Simulation summary

SrCaMo2O8 (I-4) by DFT-LDA (remark: doubtful) → directional harmonic mean hole mass ⟨1/mh*⟩⁻¹ 2.143 m_e
ScGaN2 (C2/m) by rVV10 (remark: doubtful: it includes the strain energy of another functional's geometry) → formation energy from the elements -0.97 eV atom⁻¹